Calculated properties

Formula	Symmetry	Functional	Result
LiInP2O7	P21	DFT (r2SCAN)	square root of the a-axis mean-square displacement of Li at 298 K 0.130 Å; u_rms(Li) along b at 298 K 0.113 Å; r.m.s. amplitude of thermal vibration of Li along the c-axis at T = 298 K 0.129 Å; square root of the a-axis mean-square displacement of In at 298 K 0.077 Å; u_rms(In) along b at 298 K 0.071 Å; r.m.s. amplitude of thermal vibration of In along the c-axis at T = 298 K 0.077 Å
Cu₂Ge(PO₄)₂(OH)₂·4H₂O	P2₁/c	DFT (r2SCAN)	square root of the a-axis mean-square displacement of H at 298 K 0.176 Å; u_rms(H) along b at 298 K 0.215 Å; r.m.s. amplitude of thermal vibration of H along the c-axis at T = 298 K 0.194 Å; square root of the a-axis mean-square displacement of P at 298 K 0.069 Å; u_rms(P) along b at 298 K 0.095 Å; r.m.s. amplitude of thermal vibration of P along the c-axis at T = 298 K 0.080 Å
CaFeO₂Cl	C2/m	r²SCAN+U	square root of the a-axis mean-square displacement of Ca at 298 K 0.109 Å; u_rms(Ca) along b at 298 K 0.085 Å; r.m.s. amplitude of thermal vibration of Ca along the c-axis at T = 298 K 0.092 Å; square root of the a-axis mean-square displacement of Fe at 298 K 0.068 Å; u_rms(Fe) along b at 298 K 0.074 Å; r.m.s. amplitude of thermal vibration of Fe along the c-axis at T = 298 K 0.092 Å
Tl₂Sc₂TeS₆	C2/m	r²SCAN+rVV10	square root of the a-axis mean-square displacement of Tl at 298 K 0.166 Å; u_rms(Tl) along b at 298 K 0.166 Å; r.m.s. amplitude of thermal vibration of Tl along the c-axis at T = 298 K 0.167 Å; square root of the a-axis mean-square displacement of Sc at 298 K 0.092 Å; u_rms(Sc) along b at 298 K 0.097 Å; r.m.s. amplitude of thermal vibration of Sc along the c-axis at T = 298 K 0.127 Å
CaS₃O₁₀	P2₁/c	DFT (r2SCAN)	square root of the a-axis mean-square displacement of Ca at 298 K 0.103 Å; u_rms(Ca) along b at 298 K 0.108 Å; r.m.s. amplitude of thermal vibration of Ca along the c-axis at T = 298 K 0.103 Å; square root of the a-axis mean-square displacement of S at 298 K 0.104 Å; u_rms(S) along b at 298 K 0.102 Å; r.m.s. amplitude of thermal vibration of S along the c-axis at T = 298 K 0.103 Å
Ta3W(PO4)6	R3	r²SCAN+U	r.m.s. amplitude of thermal vibration of Ta along the c-axis at T = 298 K 0.065 Å; root-mean-square displacement of tantalum perpendicular to the c axis at 298 K 0.062 Å; r.m.s. amplitude of thermal vibration of W along the c-axis at T = 298 K 0.071 Å; root-mean-square displacement of tungsten perpendicular to the c axis at 298 K 0.066 Å; r.m.s. amplitude of thermal vibration of P along the c-axis at T = 298 K 0.076 Å; root-mean-square displacement of phosphorus perpendicular to the c axis at 298 K 0.070 Å
In₂BiSb	I4̄2d	r²SCAN+rVV10	r.m.s. amplitude of thermal vibration of In along the c-axis at T = 298 K 0.144 Å; root-mean-square displacement of indium perpendicular to the c axis at 298 K 0.145 Å; r.m.s. amplitude of thermal vibration of Bi along the c-axis at T = 298 K 0.135 Å; root-mean-square displacement of bismuth perpendicular to the c axis at 298 K 0.135 Å; r.m.s. amplitude of thermal vibration of Sb along the c-axis at T = 298 K 0.127 Å; root-mean-square displacement of antimony perpendicular to the c axis at 298 K 0.129 Å
NiGa2Cl8	C2/c	r²SCAN+U+rVV10	square root of the a-axis mean-square displacement of Ni at 298 K 0.140 Å; u_rms(Ni) along b at 298 K 0.153 Å; r.m.s. amplitude of thermal vibration of Ni along the c-axis at T = 298 K 0.113 Å; square root of the a-axis mean-square displacement of Ga at 298 K 0.143 Å; u_rms(Ga) along b at 298 K 0.153 Å; r.m.s. amplitude of thermal vibration of Ga along the c-axis at T = 298 K 0.119 Å
BiCu₃Se₄	Pmn2₁	DFT (r2SCAN)	square root of the a-axis mean-square displacement of Bi at 298 K 0.146 Å; u_rms(Bi) along b at 298 K 0.143 Å; r.m.s. amplitude of thermal vibration of Bi along the c-axis at T = 298 K 0.127 Å; square root of the a-axis mean-square displacement of Cu at 298 K 0.143 Å; u_rms(Cu) along b at 298 K 0.142 Å; r.m.s. amplitude of thermal vibration of Cu along the c-axis at T = 298 K 0.139 Å
MnHfBr₆	P3̄1c	r²SCAN+U+rVV10	r.m.s. amplitude of thermal vibration of Mn along the c-axis at T = 298 K 0.166 Å; root-mean-square displacement of manganese perpendicular to the c axis at 298 K 0.141 Å; r.m.s. amplitude of thermal vibration of Hf along the c-axis at T = 298 K 0.139 Å; root-mean-square displacement of hafnium perpendicular to the c axis at 298 K 0.126 Å; r.m.s. amplitude of thermal vibration of Br along the c-axis at T = 298 K 0.150 Å; root-mean-square displacement of bromine perpendicular to the c axis at 298 K 0.149 Å
Na₅Dy₄Si₄O₁₆F	I4̄	DFT (r2SCAN)	r.m.s. amplitude of thermal vibration of O along the c-axis at T = 298 K 0.090 Å; root-mean-square displacement of oxygen perpendicular to the c axis at 298 K 0.088 Å; r.m.s. amplitude of thermal vibration of F along the c-axis at T = 298 K 0.116 Å; root-mean-square displacement of fluorine perpendicular to the c axis at 298 K 0.092 Å
MnTa₂O₆	P4₂/mnm	r²SCAN+U	r.m.s. amplitude of thermal vibration of Mn along the c-axis at T = 298 K 0.066 Å; root-mean-square displacement of manganese perpendicular to the c axis at 298 K 0.084 Å; r.m.s. amplitude of thermal vibration of Ta along the c-axis at T = 298 K 0.059 Å; root-mean-square displacement of tantalum perpendicular to the c axis at 298 K 0.071 Å; r.m.s. amplitude of thermal vibration of O along the c-axis at T = 298 K 0.072 Å; root-mean-square displacement of oxygen perpendicular to the c axis at 298 K 0.079 Å
AlN	R3m	DFT (r2SCAN)	r.m.s. amplitude of thermal vibration of Al along the c-axis at T = 298 K 0.056 Å; root-mean-square displacement of aluminum perpendicular to the c axis at 298 K 0.055 Å; r.m.s. amplitude of thermal vibration of N along the c-axis at T = 298 K 0.058 Å; root-mean-square displacement of nitrogen perpendicular to the c axis at 298 K 0.058 Å
KLaPdO₃	C2/m	DFT (r2SCAN)	square root of the a-axis mean-square displacement of Pd at 298 K 0.064 Å; u_rms(Pd) along b at 298 K 0.058 Å; r.m.s. amplitude of thermal vibration of Pd along the c-axis at T = 298 K 0.085 Å; square root of the a-axis mean-square displacement of O at 298 K 0.089 Å; u_rms(O) along b at 298 K 0.084 Å; r.m.s. amplitude of thermal vibration of O along the c-axis at T = 298 K 0.112 Å
vuagnatite (CaAlSiO₄(OH))	-	DFT (r2SCAN)	square root of the a-axis mean-square displacement of O at 298 K 0.070 Å; u_rms(O) along b at 298 K 0.070 Å; r.m.s. amplitude of thermal vibration of O along the c-axis at T = 298 K 0.068 Å
Mg₂PdF₈	C2/m	DFT (r2SCAN)	square root of the a-axis mean-square displacement of F at 298 K 0.108 Å; u_rms(F) along b at 298 K 0.108 Å; r.m.s. amplitude of thermal vibration of F along the c-axis at T = 298 K 0.106 Å